Simulation summary

Calculations on a Si atom (bonded to 1 N at 1.82 Å and 3 Si at 2.37 to 2.42 Å; bonded to the added N; 2.0 Å into the Si from the interface) at a Si dangling bond (backed by three Si, a centre of the Pb family) with N in place of the Si (charge 0; 1.1 Å into the Si from the interface) in a stack of model 3 of the SiO2/Si(001) interface with HSE06 ΔSCF (remark: atoms' shifts narrowly missed their lab check; one small model of the interface; the frozen core made Si's shifts 12% too large in test molecules) yield a core-level Si 2p binding-energy shift (relative to the mean line inside the Si without the defect) of 0.82 eV.